Simulation summary

rhombohedral ZnPbTe₂ (R-3m), with the lattice vectors of SnZnTe₂ / DFT-PBE / density of states within about 0.2 eV of the Fermi energy: 0.188 states/eV per atom / Fermi velocity averaged over the Fermi surface: 5.863 10⁵ m/s
orthorhombic Sn₂Cu (Cmmm) / PW91 / density of states within about 0.2 eV of the Fermi energy: 0.441 states/eV per atom
trigonal NiPd₂Mo₂Si₄ (P3m1) / MS2 / density of states within about 0.2 eV of the Fermi energy: 0.466 states/eV per atom
orthorhombic NbTi₂CN₂ (Imm2), with the lattice vectors of Zr₂NbCN₂ / WC / density of states within about 0.2 eV of the Fermi energy: 0.436 states/eV per atom
WC-type NbN (P-6m2) / DFT-PBE / density of states within about 0.2 eV of the Fermi energy: 0.113 states/eV per atom / ΔE relative to P63/mmc: -190.7 meV/atom
CoCuSi2 (Pmc21), +2% biaxial strain in the (001) plane, other dimensions held / DFT-PBE / density of states within about 0.2 eV of the Fermi energy: 0.327 states/eV per atom
epsilon-dititanium nitride (P4₂/mnm), uniaxial [100] strain of -1.5% / DFT-PBE / density of states within about 0.2 eV of the Fermi energy: 0.490 states/eV per atom / E_strained − E_unstrained: 1.619 meV/atom / uniaxial normal stress (compression negative): -2.765 GPa
trigonal NbHf₅C₄ (P-3m1) / DFT (r2SCAN) (remark: doubtful: the k-mesh, or the interpolation on it, may be too coarse) / density of states within about 0.2 eV of the Fermi energy: 0.315 states/eV per atom